Computed values

crystal	space group	method	distance to the convex hull [meV per atom]	E$_{coh}$ [eV atom⁻¹]	volumetric mass density [g/cc]	formation energy with SOC [eV atom⁻¹]
RaBi$_2$Nb$_2$O$_9$	Fmm2, orthorhombic	r2SCAN	20	5.60	7.89	-2.359